First-principles data

Q: What does GGA-PBE give for the (11-20) surface of ScTaC2 in R-3m (6.4 Å film)?
A: The mean nearest-neighbour distance is 2.105 Å, the separation of the film's two opposite outermost atomic planes is 4.736 Å and the shortest nearest-neighbor distance is 2.042 Å.

Q: What does GGA-PBEsol give for the (11-20) surface of BaSrGa3Al in P3m1 (8.8 Å film)?
A: The mean nearest-neighbour distance is 2.810 Å, the separation of the film's two opposite outermost atomic planes is 6.861 Å and the shortest nearest-neighbor distance is 2.517 Å.

Task: estimate the PBE+D3(BJ) result for a nanosheet of matlockite-type BiOCl (1 layer).
Answer: mean nearest-neighbour distance 2.573 Å, vertical distance between the top and bottom atoms 5.380 Å and a-axis length 3.866 Å

Q: What does PBE+D3(BJ) give for a nanosheet of α-HfNCl (1 layer)?
A: The mean nearest-neighbour distance is 2.278 Å, the vertical distance between the top and bottom atoms is 5.590 Å, the a-axis length is 3.474 Å and the unit cell dimension b is 4.115 Å.

Task: estimate the GGA-PBEsol result for a nanosheet of SnGeBiSb₃Se₈.
Answer: mean nearest-neighbour distance 2.765 Å, vertical distance between the top and bottom atoms 10.52 Å, a-axis length 4.015 Å, unit cell dimension b 6.959 Å, mean bond length at the Bi site for 6-fold coordination 2.935 Å and mean bond length at the Sb site for 6-fold coordination 2.885 Å

Q: What does GGA-PBE give for the B₂NP (112̄0) surface in R3m, No. 160 (5.8 Å film)?
A: The mean nearest-neighbour distance is 1.577 Å, the separation of the film's two opposite outermost atomic planes is 5.482 Å and the shortest nearest-neighbor distance is 1.436 Å.

Task: estimate the GGA-PBE result for the (100) surface of ZrO2 in Pca21 (8.0 Å film).
Answer: mean nearest-neighbour distance 2.019 Å, separation of the film's two opposite outermost atomic planes 7.393 Å and shortest nearest-neighbor distance 1.991 Å

Task: estimate the GGA-PBEsol result for a (112̄0)-oriented film of AlCu (about 10 Å thick, with In for the outermost Al).
Answer: mean nearest-neighbour distance 2.506 Å, vertical distance between the top and bottom atoms 9.326 Å and nearest-neighbor distance between a substituted site and the rest of the film 2.675 Å

Q: What does GGA-PBE give for the InGaS₃ (010) surface in Cm, No. 8 (3.8 Å film)?
A: The mean nearest-neighbour distance is 2.270 Å, the separation of the film's two opposite outermost atomic planes is 2.631 Å and the shortest nearest-neighbor distance is 2.229 Å.

Task: estimate the GGA-PBEsol result for the (001) surface of InBi in P4/nmm (14.7 Å film).
Answer: mean nearest-neighbour distance 3.069 Å, separation of the film's two opposite outermost atomic planes 13.41 Å and shortest nearest-neighbor distance 3.035 Å

Q: What does GGA-PBEsol give for a (100)-oriented film of WGeSi (about 8 Å thick, with Pd for the outermost Ge)?
A: The mean nearest-neighbour distance is 2.581 Å, the vertical distance between the top and bottom atoms is 6.698 Å and the nearest-neighbor distance between a substituted site and the rest of the film is 2.629 Å.

Task: estimate the GGA-PBE result for the NbSiC₂ (112̄0) surface in P6₃mc, No. 186 (6.4 Å film).
Answer: mean nearest-neighbour distance 1.892 Å, separation of the film's two opposite outermost atomic planes 4.948 Å and shortest nearest-neighbor distance 1.810 Å